First-principles data

According to rev-vdW-DF2, Al(CH3)3* → Al(CH3)2* + CH3* on Mo(321) precovered with 6.3 Br atoms/nm² (1.11 nm² surface supercell) (remark: this method missed its lab check on clean surfaces' barriers) has an ETS relative to the gas-phase reactant of -0.54 eV.

At the RPBE//rev-vdW-DF2 level, the reaction Rh(cod)(Cp)* → Rh(Cp)* + cod* on Rh(111) precovered with 7.6 CO per nm² (1.57 nm² cell, cod: 1,5-cyclooctadiene) (remark: the barrier may be too high, as the path starts above the reactants' lowest state; any barrier to entering the layer is left out; DFT didn't follow the whole path) shows an ETS relative to the gas-phase reactant of 3.29 eV.